Within r2SCAN ΔSCF on r2SCAN+rVV10 geometries, a surface Zr atom (bonded to 6 O, and to Cl of the adsorbate; 1.2 Å below the adsorbate-free surface's top heavy atom) beside the adsorbed product of the step O-H* + TaCl5 → O-TaCl4* + HCl on hydroxylated monoclinic ZrO2(-111), with 4.5 bridging OH per nm² (coverage 0.75 per nm²) (remark: its lab check passed, but had no case like this; its calibration, in a metal, may not carry over; the product may have lower forms; less sure for a transition metal in a compound) is found to have a core-level Zr 3d5/2 binding energy (from the vacuum level of the adsorbate-free surface, calibrated to one measured line) of 186.42 eV.